First-principles data

CdGeIn2Sb4 (I-42m) / DFT-r2SCAN / volume: 33.4 Å³ per atom
K2MgZrS4 (P2/m) / DFT-PBEsol / volume: 22.5 Å³ per atom
CdInPSe (R3m) / DFT (LDA) / mean electron mass: 0.03 electron masses
AuNiPdSn2 (P3m1) / PET-OMat-S (machine-learned potential) / lowest optical phonon at the zone centre (negative if imaginary): 55.80 cm⁻¹
In2O3S3Si2 (P1) / DFT-HSE06 / calculated band gap: 2.66 eV
AsNV2 (P63/mmc) / TPSS / density of states within about 0.2 eV of the Fermi level: 0.767 states/eV per atom
CuLa4Zn (P4/mmm) / DFT-PBEsol / bulk modulus: 29 GPa
SSe2Sn2Te (P3m1) / r2SCAN+rVV10 / density of states within about 0.2 eV of the Fermi level: 0.186 states/eV per atom
CsK2Sb (Fm-3m), (001)-plane biaxial strain: -3%, cell clamped out of plane / DFT (LDA) / calculated band gap: 0.99 eV [measured: unstrained CsK2Sb (Fm-3m): band gap 1.0 eV]
CHfV (Fmmm) / DFT-HSE06 / calculated band gap: 0.00 eV
BrCoF (P21/m) / DFT-HSE06 / calculated band gap: 3.49 eV
La2SiZn (Amm2) / DFT-r2SCAN / volume: 26.7 Å³ per atom